Calculated properties

With PBE+D3(BJ), we obtain for a sheet of TiSnS2Se2 (Pm) (1 layer) a cleavage energy Ecl of 0.37 J/m2.

Calculations on a 2D slab of 2H-WSSe (P63mc, hexagonal) (2L) with PBE+D3(BJ) yield a cleavage energy Ecl of 0.64 J/m2.

With r²SCAN+D3(BJ), we obtain for a 2D slab of α-platinum(IV) oxide (P-3m1, trigonal) (1 layer thick) a cleavage energy Ecl of 0.46 J/m2.

Calculations on a sheet of In2Ga2SSe3 (Cm) (1 layer) with PET-OMAD-S+D3(BJ) (machine-learned potential) yield a cleavage energy Ecl of 0.48 J/m2.